Calculated properties

According to PBEsol ΔSCF on r2SCAN geometries, La on Sr's site next to a vacancy of Ti in tetragonal SrTiO3 (I4/mcm) (charge -3, atom: Ti with 6 O at 1.78 to 2.05 Å, 3.9 Å from the defect) (remark: such values missed their lab check, which had only other elements) has a core-level Ti 2p binding-energy shift (relative to the perfect crystal) of -0.38 eV. According to r2SCAN ΔSCF, a pair made of a Ti-for-Hf substitution and a P-for-Si substitution in HfSiO4 (I41/amd) (charge +1, atom: Ti with 8 O at 2.01 to 2.43 Å, part of the defect) (remark: such values missed their lab check, which had only other elements) has a core-level Ti 2p binding-energy shift (relative to Ti on Hf's site at charge 0) of 0.43 eV, an initial-state part of the Ti 2p shift (relative to Ti on Hf's site at charge 0) of 0.41 eV and a final-state (screening) part of the Ti 2p shift (relative to Ti on Hf's site at charge 0) of 0.02 eV. According to LAK ΔSCF on r2SCAN geometries, a Ti atom (bonded to 3 N at 1.99 to 2.08 Å, 2 O at 2.17 to 2.27 Å and 1 Cl at 2.45 Å; bonded to the added Cl; in the electrode's outer plane that the polarization points towards) at interstitial Cl (1.5 Å into the orthorhombic Hf0.5Zr0.5O2 from the electrode's outer plane that the polarization points towards) in a stack of TiN(111)/orthorhombic Hf0.5Zr0.5O2/TiN(111) stack with 5.6 additional O atoms per nm² (remark: atoms' shifts narrowly missed their lab check; one small model of the interface; the oxide has a head-to-head domain wall; includes a wider rearrangement of the stack; atoms move off their sites) has a core-level Ti 2p binding-energy shift (relative to the same atom without the defect) of -0.34 eV. At the HSE06 ΔSCF on r2SCAN geometries level, a pair made of a Ti-for-Si substitution and an Al-for-Si substitution in 4H-SiC (4H polytype, charge -1, on the Si site with 4 C at 1.89 to 1.90 Å and the Si site with 4 C at 1.88 to 1.89 Å, atom: Ti with 4 C at 1.97 to 2.02 Å, part of the defect) (remark: such values missed their lab check, which had only other elements) shows a core-level Ti 2p binding-energy shift (relative to Ti on Si's site at charge 0) of -0.53 eV. At the r2SCAN ΔSCF level, a Rh-for-Ti substitution in rutile TiO2 (P42/mnm) (charge -1, atom: Ti with 6 O at 1.89 to 2.01 Å, 2.9 Å from the defect) (remark: such values missed their lab check, which had only other elements) shows a core-level Ti 2p binding-energy shift (relative to the perfect crystal) of -0.28 eV, an initial-state part of the Ti 2p shift (relative to the perfect crystal) of -0.13 eV and a final-state (screening) part of the Ti 2p shift (relative to the perfect crystal) of -0.15 eV. According to PBEsol ΔSCF on r2SCAN geometries, N on O's site next to Ti on Ga's site in beta-Ga2O3 (C2/m) (charge 0, on the O site with 3 Ga at 1.84 to 1.94 Å and the Ga site with 6 O at 1.94 to 2.07 Å, atom: Ti with 1 N at 1.80 Å and 5 O at 1.95 to 2.17 Å, part of the defect) (remark: such values missed their lab check, which had only other elements; less sure, as charge may have moved towards the hole) has a core-level Ti 2p binding-energy shift (relative to Ti on Ga's site at charge +1) of -1.35 eV. At the LAK ΔSCF on r2SCAN geometries level, a Ti atom (bonded to 3 O at 1.92 to 2.19 Å and 3 N at 2.12 to 2.25 Å; bonded to the added O; 0.4 Å outside the electrode's outer plane) at O on N's site (0.3 Å into the electrode from the electrode's outer plane) in a stack of m-phase HfO2(010) film between TiN(001) contacts with 7.5 added oxygen atoms per square nanometer (remark: atoms' shifts narrowly missed their lab check; one small model of the interface) shows a core-level Ti 2p binding-energy shift (relative to the same atom without the defect) of 0.14 eV. According to PBEsol ΔSCF on r2SCAN geometries, a Ti atom (bonded to 5 N at 2.02 to 2.21 Å; 2.2 Å from the defect's centre; in the electrode's outer plane) at an O vacancy (2.2 Å into the amorphous Al2O3 from the electrode's outer plane) in a stack of amorphous Al2O3 sandwiched between TiN(001) electrodes (remark: atoms' shifts narrowly missed their lab check; one small model of the interface; the stack has a lower, rebuilt form) has a core-level Ti 2p binding-energy shift (relative to the same atom without the defect) of -0.07 eV, an initial-state part of the Ti 2p shift (relative to the same atom without the defect) of -0.07 eV and a final-state (screening) part of the Ti 2p shift (relative to the same atom without the defect) of 0.00 eV.